Simulation summary

crystal, space group, method, calculated smallest valence-to-conduction band separation at the same k-point [eV]
B₇Br₃Cl₃CoMnMo₄N₇NiS₇Se, "P-3, no. 147", HSE06, 1.83